First-principles data

Q³ α-cristobalite SiO2(101) surface (4.9 SiOH nm⁻²), band of the B-O stretch of OH bonded to B (mixed with the B-O stretch of O bonded to B and Si; one mode per cell) at the reacting site after the step B-O-H* + Hf(NMe2)4 → B-O-Hf(NMe2)3* + HNMe2 (earlier: BCl3 binds at O-H and loses Cl as HCl, then H2O replaces the grafted group's Cl with OH, releasing HCl (twice)), 1.6 nm² cell by rev-vdW-DF2 (remark: not checked against measurements; the product may have lower forms) => integrated IR absorption intensity per cell, polarised along the surface normal 68 km/mol
amorphous Hf2Si2O5N2, reaction Si-O + HCl → Si-Cl + H-O of one molecule with one Si-O bond, at one 1.61 Å bond picked for a low transition state, with the attacked Si bonded to 3 O and 1 N, and the leaving O to 2 Si at an angle of 176° to the bond by r²SCAN on r²SCAN+rVV10 geometries (remark: barely checked against measurements; a learned potential made the glass; probably about 0.2 eV too low, to judge by coupled cluster on molecules; the search is unsure in glasses with a metal; the attacked bond doesn't fully break; a higher saddle may lie on the way) => saddle-point energy (isolated molecule + pristine glass taken as zero) 1.29 eV
Zr4Al3 [P6/mmm, hexagonal], randomly placed Zr vacancies, 6.2 per 100 lattice sites, or 11% of the Zr sites, begun with parallel moments by DFT (PBEsol) (remark: many defects may have changed form on relaxing; relaxed without spin) => g(E_F), electronic density of states per atom at the Fermi level 0.69 states/(eV atom)
amorphous In-Ga-Zn oxide (In:Ga:Zn = 3:1:2), O atom (neighbours Ga at 1.89 Å (which has 4 O), Zn at 1.95 Å (4 O), Ga at 1.95 Å (5 O); 2.87 Å from the defect) at an O vacancy (charge +2; the missing O was bonded to 1 In, 1 Ga and 2 Zn; nearest metals Zn at 2.6 Å, Zn at 2.9 Å, Ga at 3.1 Å, In at 3.1 Å and In at 3.4 Å), 1 eV broadening, energy scale calibrated to ZnO's measured peak by LAK with a full core hole on r²SCAN geometries (remark: such values missed their lab check; a learned potential made the glass; includes a lasting rearrangement of the glass) => rising-edge energy at 0.25 Mb in the O K-edge absorption spectrum 532.23 eV, O K-edge absorption centroid position in the 528–548 eV window 538.47 eV, position of the 1st of 3 absorption peaks at the O K edge 534.7 eV, O K-edge photoabsorption peak location (no. 2 of 3) 537.6 eV, photon energy at the 3rd of 3 O K-edge absorption maxima 541.1 eV
a-In–Ga–Zn–O with cation ratio In:Ga:Zn = 1:3:6, In atom (bonded to 5 O; 3.99 Å from the defect) at an O vacancy holding one H (charge +1; as H on metal; the missing O was bonded to 1 Ga and 3 Zn; nearest metals Zn at 1.6 Å, Ga at 2.3 Å, Zn at 2.5 Å, Ga at 3.0 Å and Zn at 3.2 Å) by LAK on r²SCAN geometries (remark: such values missed their lab check, which had only other elements; a learned potential made the glass) => ¹¹⁵In quadrupolar coupling constant C_Q 294 MHz
AlSb [F-43m], cleavage on the (111) plane, cut between atomic planes 2.67 Å apart, with Al outermost on one side and Sb on the other by DFT (r2SCAN) => traction at a rigid opening displacement of 1.05 Å 11.8 GPa, traction at a rigid opening displacement of 1.4 Å 9.68 GPa, traction at a rigid opening displacement of 1.9 Å 5.03 GPa, traction at a rigid opening displacement of 2.6 Å 1.81 GPa, traction at a rigid opening displacement of 3.6 Å 0.32 GPa
gaseous SiF(NH2)2, name: diamidofluorosilicon by binary-encounter-Bethe (BEB) theory on Hartree-Fock orbitals with an ωB97M-V threshold (remark: this method missed its lab check) => maximum total electron-impact ionization cross section 8.58 Å²
a-In–Ga–Zn–O with cation ratio In:Ga:Zn = 10:1:1, H atom (neighbours In at 1.82 Å (which has 5 O), In at 1.99 Å (4 O); nearest O at 2.60 and 2.66 Å) at an O vacancy with one H 2.6 Å away (charge -1; as H on metal; the missing O was bonded to 3 In; the metals nearest to the vacant site are In at 1.9 Å, In at 2.2 Å, In at 2.3 Å, In at 2.9 Å and Zn at 3.2 Å) by HSE06 on r²SCAN geometries (remark: such values missed their lab check, which had only other elements; a learned potential made the glass; it may ionize in a larger cell; metals trap two of the electrons, and in HSE06 such forms are almost never as stable as charge +1) => ²H quadrupolar coupling constant (C_Q) 0.063 MHz, η (EFG) 0.23
Ru(tmm)(CO)3 adsorbed on Al-terminated RuAl(100) precovered with 22.3 Ru per nm², 1.61 nm² cell, tmm: trimethylenemethane by rev-vdW-DF2 (remark: an adsorbed state may be short-lived; it may split as it lands; the search may have missed a lower arrangement of the layer) => net atoms-in-molecules (AIM) charge of the adsorbate -1.03 e, ΔWF on adsorption -0.06 eV, upper end of the adsorbate's harmonic vibrational spectrum 3073 1/cm
H-capped 4H-SiC(0001) with 9.2 H per nm² swapped for Br (one H on every top Si before exchange), reaction H(surface) + 1/2 Br2(g) → Br(surface) + 1/2 H2(g), 0.98 nm² cell by RPBE//r²SCAN+rVV10 (remark: r2SCAN+rVV10 missed its lab check on metals; a rebuilt layer, which a real surface needn't reach; on the hexagonally stacked one of this polytype's two terraces) => integral reaction energy at this coverage, averaged from zero coverage -0.29 eV
SiH3SiHSiH3 adsorbed on Co/Si-terminated CoSi(100) precovered with 2.6 acac per nm², 1.56 nm² cell, acac: acetylacetonate by RPBE//rev-vdW-DF2 (remark: the same calculation in rev-vdW-DF2 missed its lab check on clean surfaces; the clean surface's cell may differ in width) => change in adsorbate binding energy from the clean surface (positive = weakened, negative = strengthened) 2.00 eV
clean AlN(10-10) surface, ordered monolayer of the thiol C10H5F17S (R-SH → RS* + H*, R = 1H,1H,2H,2H-perfluorodecyl, H* on a surface anion), 2.16 molecules per nm², 1 per cell by BEEF-vdW on rev-vdW-DF2 geometries (remark: this kind of calculation missed its lab check; such changes were mostly too negative) => work function shift ΔΦ on coating (vacuum-level step, excluding band bending) -0.55 eV
gaseous AlC3Cl2H9OSi in the saturated vapor over solid Al2(OSiMe3)2Cl4, molecular crystal, space group P21/c, 2 formula units per primitive cell by rev-vdW-DF2 (remark: this method missed its lab check on differences between like compounds; melting and decomposition are ignored; this method overstates metal-organics' vapor pressures, on average over tenfold; this functional's sublimation energies depend on the pseudopotentials) => y_i at T_sat(1 Torr) 5.8e-12
rutile tin dioxide [P42/mnm, tetragonal], complex of an aluminum substitutional on tin and an aluminum substitutional on tin, in its lowest form at each charge by HSEsol (remark: the pair may not be bound; not checked against measurements) => (−1/−2) defect level above the top of the valence band 1.46 eV, pressure derivative of the (-1/-2) level position above the valence-band maximum 1 meV/GPa, d(E_C − E_T)/dp, -1/-2 level 52 meV/GPa
W_Ru in a-Ru46W28N26, mean over sites by DFT (r2SCAN) (remark: a learned potential made the glass) => Bader charge of W 1.01 e, volume of the Bader basin of W 13.5 Å³, magnetic moment per W atom 0 Bohr magnetons, first-neighbour distance of the W atom 2.01 Å
amorphous ternary oxide containing gallium and zinc in a mole ratio of 1 to 5, Zn atom (bonded to 3 O and 1 H; to 4 O without the defect; 1.65 Å from the defect) at an O vacancy holding one H (charge -1; as H on metal; the missing O was bonded to 4 Zn; nearest metals Zn at 1.9 Å, Zn at 2.0 Å, Zn at 2.1 Å, Zn at 2.2 Å and Zn at 3.4 Å) by DFT (r2SCAN) (remark: such values missed their lab check; a learned potential made the glass; it may ionize in a larger cell; metals trap two of the electrons, and in HSE06 such forms are almost never as stable as charge +1; the sign means little, as η is near 1) => electric quadrupole interaction constant C_Q(⁶⁷Zn) 14.5 MHz, η (EFG) 0.99